| Crystal | Symmetry | Theory | Magnetic moment per atom [μB/atom] |
|---|---|---|---|
| Si2SbAs3 | Pbam | r2SCAN+rVV10 | 0.00 |
| BaHfSe3 | P6_3/mmc | r2SCAN+rVV10 | 0.00 |
| MnGa2Sn | P2_1/c | DFT-r2SCAN | 0.00 |
| silicon disulfide | R3m | rev-vdW-DF2 | 0.00 |
| Nb2V4O9 | P-3c1 | r2SCAN+U | 0.00 |
| iron tetrafluoride | I4_1/a | r2SCAN+U | 0.00 |
| KLiBa2Ag2Te6 | Pmmn | r2SCAN+rVV10 | 0.00 |
| WSi2N4 | P-6m2 | DFT-r2SCAN | 0.00 |